Computed values

Q: What does DFT-PBE give for Ag₂TaNbO₆ (P4/mmm)?
A: The heat of formation is -1.92 eV per atom.

Task: estimate the DFT-PBE result for RuMn3N (C2) (remark: not the ground state; doubtful).
Answer: heat of formation 0.14 eV per atom

Q: What does LAK give for GaScO₃ (Cm) (remark: doubtful: it includes the strain energy of another functional's geometry)?
A: The heat of formation is -2.95 eV per atom.

Q: What does DFT-PBEsol give for Ta2VSi6 (C222)?
A: The heat of formation is -0.57 eV per atom.

Q: What does MACE-MPA-0 (machine-learned potential) give for Mn₃PdNi₄ (Cmmm)?
A: The heat of formation is -0.07 eV per atom.

Task: estimate the DFT-PBEsol result for Sb₃AsS₃ (R3m).
Answer: heat of formation -0.07 eV per atom

Q: What does rev-vdW-DF2 give for WSeTe (P-6m2)?
A: The heat of formation is -0.27 eV per atom.

Q: What does DFT-PBE give for HfTaNb₂N₄ (P4/mmm) (remark: doubtful: it includes the strain energy of another functional's geometry)?
A: The heat of formation is -1.32 eV per atom.